DFT-r2SCAN predicts that PdPtFe3Mn [Pmm2, No. 25] has a density of states within about 0.2 eV of the Fermi level of 0.467 states/eV per atom, a spin polarisation near the Fermi level of -40.72 % and a largest spin moment on one atom of 3.758 μB.

DFT-r2SCAN gives the (10-10) face of Ga2CuTi6 [P-62m, No. 189] (18.8 Å thick layer) a density of states within about 0.2 eV of the Fermi level of 1.131 states/eV per atom.

HISS predicts that the (110) surface of Co3CuAl2 [P4mm] (3.9 Å film) has a density of states within about 0.2 eV of the Fermi level of 0.220 states/eV per atom and a largest spin moment on one atom of 1.895 μB.

DFT-HSE06 gives the (001) face of Mo6Ta5Hf [Immm, No. 71] (13.6 Å thick layer) a density of states within about 0.2 eV of the Fermi level of 0.694 states/eV per atom.